First-principles data

compound	space group	theory	distance to the next valence band [eV]
C₁₈H₉BBrF₂N₃	P1̄, no. 2	r2SCAN+rVV10	0.00